ZnAl2Se3S (P1) by r²SCAN => rms displacement along one axis at 298 K (Zn) 0.111 Å, rms displacement along one axis at 298 K (Al) 0.097 Å, rms displacement along one axis at 298 K (Se) 0.097 Å, rms displacement along one axis at 298 K (S) 0.099 Å
AgZnVO4 (I-4), Mo_V, chemical potentials set by the host's decomposition products by r2SCAN with HSE06 band edges (remark: further charges may be stable) => formation energy with Fermi level in mid gap 0.81 eV
In0.25Al0.75N/Al0.3125Ga0.6875N on GaN(10−10) by HSE06 with spin–orbit coupling (remark: the electron barrier from the first layer into the second missed its lab check) => electron barrier from the first layer into the second 0.300 eV
SrRu2O6 (P-31m), Ru(3d) photoemission peak, reference: ruthenium, in space group 194 by r²SCAN => binding energy from the valence band top 281.73 eV, binding energy shift 1.73 eV, screening part of the shift 0.38 eV
amorphous Al0.7Er0.3O1.5 on GaAs by r²SCAN (remark: a learned potential made the glass; this method failed its lab check) => insulator density 5.080 g/cm³, insulator's optical permittivity 3.036
Pd3AuBi (P2_1/m) by r²SCAN => field gradient Vzz (Au) 7.54 ×10²¹ V/m², field gradient's asymmetry (Au) 0.99, quadrupole coupling size (Au) 99.8 MHz, highest NQR line (Au) 57.5 MHz
Fe2Co5Ni (I4/mmm) by r2SCAN with spin–orbit coupling => orbital moments (spins along c, Fe) 0.051 μB, orbital moments (spins along a, Fe) 0.054 μB
Ni5PdPt6 (Immm) by r²SCAN => field gradient Vzz (Pd) -1.16 ×10²¹ V/m², field gradient's asymmetry (Pd) 0.62, quadrupole coupling size (Pd) 18.5 MHz, highest NQR line (Pd) 5.21 MHz
Zn2Sn2As3P (C2) by r2SCAN+rVV10 => rms displacement along one axis at 298 K (Zn) 0.108 Å, rms displacement along one axis at 298 K (Sn) 0.094 Å, rms displacement along one axis at 298 K (As) 0.093 Å, rms displacement along one axis at 298 K (P) 0.092 Å
MnPt2Al8 (Immm) by r²SCAN => field gradient's asymmetry (Mn) 0.48, field gradient Vzz (Pt) 8.74 ×10²¹ V/m², field gradient's asymmetry (Pt) 0.64
SrF3 (Cmcm) by r²SCAN => gap slope with pressure 6.4 meV/GPa, calculated gap slope with log volume -0.39 eV, calculated least direct gap slope with log volume -0.09 eV, log moment slope with log volume 0.04
MnPd7Sb2 (I4/mmm) by r2SCAN with spin–orbit coupling => orbital moments (spins along c, Mn) 0.016 μB, orbital moments (spins along a, Mn) 0.014 μB
ZnSiAsP (Cc), Mn_Zn, at the chemical potential limit most favorable to the defect by r2SCAN with HSE06 band edges (remark: further charges may be stable) => formation energy with Fermi level at valence band top (charge +1) 0.43 eV, formation energy with Fermi level at valence band top (charge 0) 0.26 eV
Hf3TiO8 (P-1), Al on Ti's site, in the growth that favours it most by r2SCAN with HSE06 band edges => formation energy with Fermi level in mid gap 0.87 eV
fcc Co(111) on top of cubic BP(111)B by r2SCAN+rVV10 => shortest distance across 1.93 Å, interface dipole 0.56 eV
wurtzite-derived ZnSiN2 by r²SCAN (remark: signs depend on the cell's orientation) => Pockels coefficient (r23) -0.04 pm/V, Pockels coefficient (r33) -0.03 pm/V, Pockels coefficient (r51) 0.00 pm/V
V2(SO4)3 (C2/c), at a temperature of 300 K by r2SCAN+U => lattice thermal conductivity 2.3 W/(m K), isotopically pure lattice thermal conductivity 2.3 W/(m K), lattice thermal conductivity in 100 nm grains 1.9 W/(m K), lattice thermal diffusivity 1.0 mm²/s, heat capacity weighted anharmonic linewidth percent of frequency 2.4
LuNpON (Pmma) by r²SCAN => electrons per atom (filled shells, Lu 5d) 1.4, band centre from the Fermi level (filled shells, Lu 5d) -3.90 eV, electrons per atom (filled shells, Lu 4f) 14, band centre from the Fermi level (filled shells, Lu 4f) -4.74 eV, electrons per atom (filled shells, Np 6d) 1.7, band centre from the Fermi level (filled shells, Np 6d) -3.30 eV
Hg2GeO4 (Fddd), Al on Ge's site, in equilibrium with the phases into which the crystal would decompose by r2SCAN+rVV10 with HSE06 band edges => formation energy with Fermi level at valence band top (charge 0) 2.16 eV, formation energy with Fermi level at valence band top (charge -1) 2.88 eV
Mg6MnVO8 (P4/mmm) by r2SCAN with spin–orbit coupling => magnetic anisotropy constant 0.058 MJ/m³, magnetic anisotropy energy 0.028 meV per magnetic atom
Al2GeSe (I-42d), V_Ge by r2SCAN with HSE06 band edges (remark: further charges may be stable) => unpaired electrons (charge +2) 0.00, unpaired electrons (charge 0) 0.00, unpaired electrons (charge -1) 1, unpaired electrons (charge -2) 0.00
Mg2Ir5B2As (P4/mbm) by r²SCAN => least unscreened plasma energy over polarisations 3.06 eV
β-Ga2O3 (C2/m), V_O-Hf_Ga pair by HSE06 (remark: Hf_Ga–v_O(+2) is lower with its parts further apart) => metastable transition level above valence band (+2/+1) 1.85 eV, metastable transition level below conduction band (+2/+1) 2.35 eV
Ba2Ag3AuSb4 (P-4m2), gold-197 Mössbauer spectra by r2SCAN+rVV10 => quadrupole splitting (Au) -0.27 mm/s, field gradient Vzz (Au) -2.58 ×10²¹ V/m², field gradient's asymmetry (Au) 0.00
K2Na2IrO4 (P2_1/c) by r²SCAN => field gradient Vzz (Ir) 53.0 ×10²¹ V/m², field gradient's asymmetry (Ir) 0.07, quadrupole coupling size (Ir) 1045 MHz, highest NQR line (Ir) 523 MHz
SrPt6B2 (P6/mmm) by r²SCAN => field gradient Vzz (B) -0.16 ×10²¹ V/m², quadrupole coupling size (B) 0.157 MHz, highest NQR line (B) 0.078 MHz
La2HgO4 (C2/m) by r²SCAN => field gradient Vzz (Hg) -70.0 ×10²¹ V/m², field gradient's asymmetry (Hg) 0.09, quadrupole coupling size (Hg) 655 MHz, highest NQR line (Hg) 328 MHz
C8H20AuF6N4P (C2/m), gold-197 Mössbauer spectra by r2SCAN+rVV10 => quadrupole splitting (Au) -10.66 mm/s, field gradient Vzz (Au) -100 ×10²¹ V/m², field gradient's asymmetry (Au) 0.09
Ca2CoIr2 (Immm) by r2SCAN with spin–orbit coupling => orbital moments (spins along [1 0.09 0], Co) 0.059 μB
Ti3Au2Ga3 (Immm), gold-197 Mössbauer spectra by r²SCAN => quadrupole splitting (Au) 0.97 mm/s, field gradient Vzz (Au) 8.73 ×10²¹ V/m², field gradient's asymmetry (Au) 0.56
Cs3AuTe2 (R-3c), gold-197 Mössbauer spectra by r2SCAN+rVV10 => quadrupole splitting (Au) -5.36 mm/s, field gradient Vzz (Au) -50.5 ×10²¹ V/m², field gradient's asymmetry (Au) 0.00
Hf2Ti3Ir (P6_3/mmc) by r²SCAN => spin wave stiffness 154 meV Å², exchange stiffness 0.54 pJ/m